{"compound": "GaIn3P2Sb2", "space_group": "R3m", "system": "(0001) plane strained biaxially by +3.6%", "method": "DFT (r2SCAN)", "volume [Å³ per atom]": 30.3}
{"compound": "Ga3InP3As", "space_group": "R3m", "system": "(0001) plane strained biaxially by -0.5%", "method": "LAK", "computed smallest direct gap [eV]": 1.158}
{"compound": "CoRuVSi3", "space_group": "R3m", "system": "(0001) plane strained biaxially by -2%", "method": "hybrid DFT (HSE06)", "computed band gap [eV]": 0.00}
{"compound": "GaIn3Fe2Mn2", "space_group": "Fmmm", "method": "DFT-PBEsol", "remark": "not the ground state", "bulk elastic modulus [GPa]": 96}
{"compound": "HgZnMgO3", "space_group": "P2/m", "system": "uniaxial strain ε = +1% along [001]", "method": "DFT (r2SCAN)", "static εr": 13.7}
{"compound": "Sr4PBiO", "space_group": "I4mm", "method": "r2SCAN-L", "effective mass of electrons [mₑ]": 0.28}
{"compound": "Mg2HgS3", "space_group": "Cc", "method": "hybrid DFT (HSE06)", "mean bond length at the S site for 4-fold coordination [Å]": 2.488}
{"compound": "BeCs2O2", "space_group": "I4/mmm", "method": "BEEF-vdW", "volume [Å³ per atom]": 26.2}
{"compound": "HgLi2SiTe4", "space_group": "I-42m", "method": "DFT (r2SCAN)", "computed band gap [eV]": 1.16}
{"compound": "SnInAg", "space_group": "Cm", "method": "DFT-PBEsol", "unit cell dimension a [Å]": 11.20, "length of lattice vector b [Å]": 4.065, "lattice parameter c [Å]": 3.042, "ρ_calc [g/cm^3]": 8.391, "average nearest-neighbor distance ⟨dNN⟩ [Å]": 3.010, "conventional unit cell angle β [°]": 102.7}
{"compound": "H2AsPZrO6", "space_group": "P3m1", "method": "MACE-MPA-0+D3(BJ) (machine-learned potential)", "ΔHf [eV atom⁻¹]": -1.96}
{"compound": "InLaAlSr", "space_group": "P4mm", "method": "DFT-PBEsol", "remark": "doubtful", "mean carrier speed at the Fermi energy [10⁵ m/s]": 3.627}
{"compound": "KCsGe2F6", "space_group": "Pm", "method": "DFT-PBEsol", "ΔHf [eV atom⁻¹]": -2.47}
{"compound": "Mg2Co3Ga", "space_group": "R-3m", "system": "+2% biaxial strain in the (0001) plane, other dimensions held", "method": "SevenNet-l3i5 (machine-learned potential)", "strain energy [meV per atom]": 7.957, "average in-plane stress (tensile positive) [GPa]": 4.348}
{"compound": "HgAg2GeTe4", "space_group": "I-4", "method": "hybrid DFT (HSE06)", "computed band gap [eV]": 0.58}
{"compound": "ordered InAs0.8Sb0.2", "space_group": "R3m", "method": "MGGAC", "computed band gap [eV]": 0.31}
{"compound": "Cu2Pt2La", "space_group": "P4/mmm", "method": "DFT-PBEsol", "(ρλ)_ab [10⁻¹⁶ Ω m²]": 14.15, "ρ × λ parallel to the c axis [10⁻¹⁶ Ω m²]": 23.58, "Poisson's ratio νH in the Hill approximation": 0.380, "longitudinal acoustic velocity (polycrystalline average) [km s⁻¹]": 3.850, "vt (polycrystal) [km s⁻¹]": 1.692, "Debye temperature from elastic constants [K]": 216.5}
{"compound": "antiperovskite PbSr3O", "space_group": "Pm-3m", "method": "hybrid DFT (HSE06)", "computed band gap [eV]": 0.21}
{"compound": "PtNb2Hf", "space_group": "P42/mmc", "method": "DFT (r2SCAN)", "density of electronic states g(E) within roughly 0.2 eV on either side of the Fermi level [states/eV per atom]": 0.647}
{"compound": "IrCsSe2", "space_group": "P63/mmc", "method": "B3LYP", "computed band gap [eV]": 2.26}
{"compound": "AuSbS", "space_group": "Pmn21", "method": "WC", "remark": "doubtful: it includes the strain energy of another functional's geometry", "ΔHf [eV atom⁻¹]": -0.10}
{"compound": "AuCoPd2", "space_group": "P4/mmm", "method": "PET-OMat-S (machine-learned potential)", "ΔHf [eV atom⁻¹]": -0.02}
{"compound": "Zn3BeSe4", "space_group": "P-43m", "method": "PET-OMAD-S+D3(BJ) (machine-learned potential)", "ΔHf [eV atom⁻¹]": -0.63}
{"compound": "InAgS2", "space_group": "R3m", "method": "DFT (r2SCAN)", "ΔHf [eV atom⁻¹]": -0.49}